Simulation summary

ordered Ge0.25Si0.75 (P3m1), (0001) in-plane biaxial strain of +0.8% by PBEsol → energy relative to the unstrained structure 1.728 meV/atom, direction-averaged in-plane stress σip (positive for tension) 1.667 GPa